{"formula": "double perovskite strontium aluminum tantalate", "xc": "PBEsol, harmonic", "softest optical mode frequency at q = 0 in GGA-PBEsol (negative if unstable) [cm⁻¹]": -50, "highest zone-centre vibrational frequency in PBEsol neglecting LO–TO splitting [cm⁻¹]": 857, "minimum phonon wavenumber over wave vectors that double the unit cell (DFT-PBEsol, negative when imaginary) [cm⁻¹]": 65, "PBEsol frequency of the most unstable phonon mode (negative, or 0 if no mode is unstable) [cm⁻¹]": -50, "PBEsol highest phonon frequency ω_max [cm⁻¹]": 857}
{"formula": "vacancy-ordered double perovskite Cs2SnBr6", "sg": "Fm-3m", "experiment": "highest zone-centre phonon 222 cm⁻¹ (298 K, nu3 (t1u) mode)", "xc": "PBEsol, harmonic", "softest optical mode frequency at q = 0 in GGA-PBEsol (negative if unstable) [cm⁻¹]": 30, "highest zone-centre vibrational frequency in PBEsol neglecting LO–TO splitting [cm⁻¹]": 206, "minimum phonon wavenumber over wave vectors that double the unit cell (DFT-PBEsol, negative when imaginary) [cm⁻¹]": 21, "PBEsol frequency of the most unstable phonon mode (negative, or 0 if no mode is unstable) [cm⁻¹]": 0, "PBEsol highest phonon frequency ω_max [cm⁻¹]": 224, "average phonon wavenumber in GGA-PBEsol [cm⁻¹]": 87}
{"formula": "Zr3AlC2 MAX phase", "case": "element: Al", "xc": "PBEsol, harmonic", "softest optical mode frequency at q = 0 in GGA-PBEsol (negative if unstable) [cm⁻¹]": 54, "highest zone-centre vibrational frequency in PBEsol neglecting LO–TO splitting [cm⁻¹]": 601, "minimum phonon wavenumber over wave vectors that double the unit cell (DFT-PBEsol, negative when imaginary) [cm⁻¹]": 35, "PBEsol frequency of the most unstable phonon mode (negative, or 0 if no mode is unstable) [cm⁻¹]": 0, "PBEsol highest phonon frequency ω_max [cm⁻¹]": 630, "average phonon wavenumber in GGA-PBEsol [cm⁻¹]": 318}
{"formula": "Cs2ZnO2", "sg": "Ibam", "xc": "PBEsol, harmonic", "softest optical mode frequency at q = 0 in GGA-PBEsol (negative if unstable) [cm⁻¹]": 32, "highest zone-centre vibrational frequency in PBEsol neglecting LO–TO splitting [cm⁻¹]": 458, "minimum phonon wavenumber over wave vectors that double the unit cell (DFT-PBEsol, negative when imaginary) [cm⁻¹]": 12, "PBEsol frequency of the most unstable phonon mode (negative, or 0 if no mode is unstable) [cm⁻¹]": 0, "PBEsol highest phonon frequency ω_max [cm⁻¹]": 462, "average phonon wavenumber in GGA-PBEsol [cm⁻¹]": 179}